crystal & symmetry & case & theory & remark & result \\
\hline
rhombohedral GeSi$_5$N$_8$ & R$\bar{3}$m & neutral v$_{N}$ (next to 4 Si), 28 atoms per supercell & LDA & - & calculated largest gap near E$_F$ 1.327 eV; calculated electronic gap between occupied and empty levels 0.000 eV \\
WGeSi & I4mm & (110) surface, 7.0 Å film & PBE & - & γ$_{surf}$ 1.91 J/m^2 \\
Sn4S4TeSe3 & - & sheet & PBEsol & doubtful & EA 5.11 eV \\
rhombohedral In$_2$TeSe & R3m & 2D form, N = 3 layers & HSE06 & - & calculated band gap E$_g$ 1.08 eV \\
tetragonal manganese sulfide (MnS) & I$\bar{4}$m2 & neutral C$_{i}$, 32-atom supercell at +2% equibiaxial strain parallel to (001), Mn-rich growth conditions & MACE-MPA-0 (machine-learned potential) & doubtful: it relaxed to a cell whose proportions differ from the given one's by over 8% & formation energy 3.49 eV \\
monoclinic In$_2$Ga$_2$AlAs$_4$P & Cm & - & PBEsol & - & calculated band gap E$_g$ 0.42 eV \\
Pd4SeS7 & R3 & - & PET-OMat-S (machine-learned potential) & - & formation energy -0.23 eV per atom \\
monoclinic V$_2$SbTeS & P2$_1$/m & - & PBEsol & - & lattice parameter a 6.592 Å; lattice parameter b 3.310 Å; c-axis length 9.030 Å; β (conventional cell) 106.8 ° \\
monoclinic TiVSe$_2$Te$_2$ & Pm & 2D form, 1L & PBE+D3(BJ) & doubtful & vacuum work function 4.64 eV \\
stishovite (silica) & - & N$_{O}$, doped at 1 in 16, biaxially strained by -3.6% in the (001) plane & PBE & doubtful & largest local magnetic moment (spin contribution) 0.534 Bohr magnetons \\
(11$\bar{2}$0) trigonal ScCuTe$_2$ surface & P3m1 & 8.5 Å thick layer & RPBE & - & valence band maximum below the vacuum level 4.73 eV \\
(110) tetragonal Al$_2$Pd$_3$ surface & I4/mmm & 6.5 Å thick layer & MEAM (force field) & - & γ$_{surf}$ 1.24 J/m^2 \\
orthorhombic TiGeSi$_2$O$_8$ & Immm & - & r2SCAN & - & calculated largest gap near E$_F$ 2.140 eV; calculated electronic gap between occupied and empty levels 2.140 eV \\
(11$\bar{2}$0) LiNbO3-type lithium tantalate surface & - & 7.6 Å thick layer & LDA & - & EA 4.20 eV \\
(010) monoclinic YScN$_2$ surface & C2/m & 5.0 Å thick layer & HSEsol & doubtful: the step to a band edge, which was taken from another method's bands, may not hold here & EA 2.49 eV \\
Cu2InAlO4 & P-3m1 & Pb substituting for Al, 1 in 4 & PBEsol & doubtful: it includes the strain energy of another functional's geometry & ΔE$_{sub}$ 5.51 eV \\